formula; space group; system; functional; remark; energy of substitution [eV]
GeSi5; P-6m2; substitutional arsenic impurity at the silicon site (site 2 of 5), 1 of 40 replaced; mBEEF; doubtful: it includes the strain energy of another functional's geometry; 0.46
Al3In2BAs6; Cm; substitutional germanium impurity at the indium site (site 2 of 2), 1 of 6 replaced; r²SCAN; -; 1.14
TaCaSr2O6; P2_1/c; substitutional barium impurity at the calcium site, 1 of 4 replaced; SevenNet-l3i5 (machine-learned potential); -; 1.53
ZrZnInAl; Pmmm; Pb substituting for In, 1 in 8; r²SCAN; -; 1.00
zirconium(IV) nitride; R-3m; substitutional carbon impurity at the nitrogen site (3-fold site), 1 of 28 replaced; DFT-LDA; doubtful: it includes the strain energy of another functional's geometry; 4.07
ordered Mg0.25Hg0.25Zn0.5Te; R3m; substitutional indium impurity at the zinc site (site 2 of 2), 1 of 8 replaced; MS-PBEl; doubtful: it includes the strain energy of another functional's geometry; 0.85
CdCu2SiS4; Pmn2_1; substitutional tantalum impurity at the copper site, 1 of 8 replaced; HSE; doubtful: it includes the strain energy of another functional's geometry; 4.04
Nb4SiC2P; P-6m2; substitutional tin impurity at the silicon site, 1 of 4 replaced; r²SCAN; -; 1.08
ordered In0.1Al0.9Sb; P1; substitutional titanium impurity at the aluminum site (site 9 of 9), 1 of 18 replaced; r2SCAN+D3(BJ)-ATM; doubtful: the cell isn't fully relaxed; 0.94
δ-Pd2Al3; P-3m1; Nb substituting for Pd, 1 in 18; rMS-RPBEl; doubtful: it includes the strain energy of another functional's geometry; 3.82
GeAs2Te4; R-3m; Sc substituting for Te (3-fold site), 1 in 16; HSE; doubtful: it includes the strain energy of another functional's geometry; -1.91
2H-molybdenum ditelluride; P6_3/mmc; substitutional potassium impurity at the molybdenum site, 1 of 8 replaced; r²SCAN; doubtful: it includes the strain energy of another functional's geometry; 3.57